DFT results

Within harmonic transition-state theory on rev-vdW-DF2, the reaction SiCl3OC(CH3)(CHC(CH3)(O))* → SiCl2OC(CH3)(CHC(CH3)(O))* + Cl* on Sc/Si-terminated ScSi(010) (axes c < a < b) (remark: this method missed its lab check on barriers; a lower, chelated state may have been missed; it probably has a faster way to split) is found to have a log10(k$_1$/s⁻¹), forward step, T = 200 °C of 12.5, a log10(k$_1$/s⁻¹), forward step, T = 300 °C of 12.6 and a log10(k$_1$/s⁻¹), forward step, T = 400 °C of 12.7.